Calculated properties

Zn3S2Te [P3m1] by PET-OMat-S (machine-learned potential) → bulk modulus B0 56 GPa
HfSiN2O [P21] by r²SCAN → bulk modulus B0 86 GPa
GeHf5N8 [Pm] by SevenNet-0 (machine-learned potential) → bulk modulus B0 120 GPa
Ga3InTe2Se2 [P3m1] by DFT-LDA → bulk modulus B0 30 GPa
Bi5Sb3 [R3m] by DFT-LDA → bulk modulus B0 45 GPa
Ge2Sn4S3Se3 [P2/m] by MACE-MPA-0 (machine-learned potential) → bulk modulus B0 56 GPa
PbSi4C5 [I-4m2] by GFN1-xTB (tight binding) → bulk modulus B0 183 GPa
CuNi2Fe [R3m] by MACE-MPA-0 (machine-learned potential) → bulk modulus B0 167 GPa